DFT results

PBEsol predicts that Nb<sub>5</sub>RuSiGe (space group #25) (1/1 SL) has a v<sub>t</sub> (polycrystal) of 3.518 km s⁻¹ and a Debye temperature from elastic constants of 465.4 K.
LDA predicts that MoWO<sub>6</sub> (space group #143) (1/1 SL) has a v<sub>t</sub> (polycrystal) of 3.284 km s⁻¹ and a Debye temperature from elastic constants of 480.1 K.
LDA gives TaCoNiAl (space group #216) (1/1 SL) a v<sub>t</sub> (polycrystal) of 2.178 km s⁻¹ and a Debye temperature from elastic constants of 315.9 K.
PBEsol gives BAl<sub>2</sub>PSb<sub>2</sub> (space group #44) a v<sub>t</sub> (polycrystal) of 2.992 km s⁻¹ and a Debye temperature from elastic constants of 354.3 K.